Calculated properties

DD-PBE0 on HSE06 geometries run on monoclinic HfO2 [P21/c], Rh_Hf, spin-1 center in the +1 charge state, symmetry close to C1 finished: summed spin population Σρ(Hf) = 0.00 electrons, summed spin population Σρ(O) = 0.86 electrons, summed spin population Σρ(Rh) = 1.14 electrons